With GGA-PBEsol, we obtain for ordered In₀.₇₅Ga₀.₂₅P₀.₅Sb₀.₅ (space group R3m) a θD from elastic constants of 246.0 K.

With GGA-PBEsol, we obtain for ordered CdIn₀.₅Al₁.₅O₄ (space group R-3m) a θD from elastic constants of 504.1 K.

With r²SCAN, we obtain for strontium aluminate (SrAl₂O₄) (space group P2₁/m) a θD from elastic constants of 661.9 K.

With PET-OMat-S (machine-learned potential), we obtain for Cr₅FeIr₂N₂ (space group I4/mmm) a θD from elastic constants of 506.4 K.

Calculations on Sc₃Te (space group Cmcm) with GGA-PBEsol yield a θD from elastic constants of 331.4 K.

With HSE, we obtain for LaAuSb (space group P3m1) a θD from elastic constants of 236.0 K.

Calculations on SrMgSe₂ (space group R-3m) with GGA-PBEsol yield a θD from elastic constants of 294.1 K.

With GGA-PBEsol, we obtain for YTlGeI₆ (space group P312) a θD from elastic constants of 102.5 K.

Calculations on CsKS (space group P4/nmm) with GGA-PBEsol yield a θD from elastic constants of 157.8 K.

Calculations on AlSn₃C₃N (space group Pm) with SevenNet-0 (machine-learned potential) yield a θD from elastic constants of 475.8 K.

Calculations on CsLiTe (space group P4/nmm) with DFT-LDA yield a θD from elastic constants of 152.7 K.

With GGA-PBEsol, we obtain for Sr4TeSe3 (space group R-3m) a θD from elastic constants of 250.3 K.